DFT results

crystal, case, functional, remark, 2D density of Sc(film)···Pt(electrode) close contacts [per nm²], "minimum d(Sc–Pt) across the interface (film Sc, electrode Pt) [angstrom]", average length of interfacial contacts between Sc atoms of the film and Pt atoms of the electrode [angstrom]
a shorted capacitor of wurtzite Al0.67Sc0.33N (0001) between Pt(111) electrodes, "8 cation planes thick, ordered alloy with zigzag chains of the rarer cation, fcc Pt strained to fit the film, abrupt single-domain model, with 1/3 H added for each outermost cation at its top interface, polarized toward the top interface, at the interface that the polarization points toward", r2SCAN+rVV10, not checked against measurements, 10.9, 2.85, 2.98